Q: What does DFT (PBEsol) give for Y2Fe3Ru(10-11) (R-3m)?
A: The surface energy is 1.94 J/m².